We ran TASK on r2SCAN geometries on α-Ga2O3 (R-3c) containing 2.6×10²¹ cm⁻³ substitutional Mo on Ga sites (6.25% site fraction) (periodically doped with neutral impurities, r2SCAN cell parameters from before doping, excluding SOC) (remark: not checked against measurements) and found that its computed average majority-spin Mo d-level energy in the gap above the valence-band edge is 3.01 eV, its computed lower edge of the majority-spin in-gap Mo d band relative to the VBM is 2.95 eV, its computed E_top of the majority-spin Mo d gap level − E_VBM is 3.12 eV, its occupancy of the majority-spin in-gap Mo d level is 100 % and its percentage of the majority-spin Mo d level in the gap residing on Mo is 79 %.